DFT results

* Si-alloyed polar Pca2₁ HfO₂ with Si on 6.25% of cation sites, on a (111) polar-phase template at +1% epitaxial strain, in its own energetically favored orientation, one Hf₃₀Si₂O₆₄ quasirandom configuration: HSE06 on r2SCAN+rVV10 geometries (remark: not checked against measurements) calculated band gap Eg (counting any defect levels) 6.1 eV
* Al on Zn's site with added H near the interface of amorphous HfO2 on amorphous InGaZn4O7, 6.8 Å into the amorphous InGaZn4O7 from interface 1: hybrid DFT (HSE06) (remark: one site in one model; not checked against measurements) detachment energy of hydrogen as a free atom when the Fermi level lies at the valence band edge of amorphous InGaZn₄O₇ 4.71 eV, energy gain on capture of a free H atom (positive if bound), Fermi level at the centre of the a-InGaZn₄O₇ gap 3.47 eV, energy released on binding a free H atom, with the Fermi level at the conduction-band minimum of amorphous InGaZn₄O₇ 2.24 eV
* vanadium on Se's site in free-standing monolayer 2H-WSe₂: hybrid DFT (HSE06) stable charge state at midgap Fermi level 0.00 e, most positive stable charge state 1 e, minimum stable charge state -1 e
* hydroxylated monoclinic HfO2(-111), with 2.3 terminal OH and 2.3 bridging OH per nm², reaction O-H* + O-Hf(OMe)3* → (O)2Hf(OMe)2* + MeOH (later ligand exchange; following O-H* + Hf(OMe)4 → O-Hf(OMe)3* + MeOH; the grafted Hf is bonded to two O of the surface), 1.31 nm² cell: r2SCAN+rVV10 (remark: not checked against measurements) ΔE_rxn (separated products) 3.51 eV, reaction energy to infinitely separated products (best site among those sampled) 2.26 eV, ΔE(ads. products), pre-desorption reaction energy 1.83 eV, energy cost of desorbing the gaseous product from the surface 1.68 eV